Simulation summary

| formula | space group | system | theory | result |
|---|---|---|---|---|
| LaAu₄AgGa₂ | R3̄m | neutral gallium-on-silver antisite defect, 32-atom cell | SOGGA11 | density of states N(E) averaged over approximately E_F ± 0.4 eV 0.378 states/eV per atom |
| Hf₂Pd₉Sn | P4/mmm | tantalum-on-hafnium substitution, 1 in 4 | HSE06 | density of states N(E) averaged over approximately E_F ± 0.4 eV 0.227 states/eV per atom |
| Y₄PdAg₂Ga | R3̄m | indium-on-gallium substitution, 1 in 4 | LDA | density of states N(E) averaged over approximately E_F ± 0.4 eV 0.709 states/eV per atom |
| Fe3Ge | Pm-3m | Zn substituting for Ge, 25% Zn | HSEsol | density of states N(E) averaged over approximately E_F ± 0.4 eV 0.396 states/eV per atom; spin polarization near the Fermi level -33.60 %; total spin moment per cell 32.51 μ_B; largest atomic spin magnetic moment 2.902 μ_B |